Calculated properties

When MoRuSi (molybdenum ruthenium silicide) in No. 62 is calculated with DFT (r2SCAN), the formation enthalpy is -0.40 eV per atom.
When neutral V_Mg in MgPtTe (magnesium platinum telluride) in No. 216 is calculated with DFT (r2SCAN), the total magnetic moment change ΔM upon vacancy formation is 0.00 μB.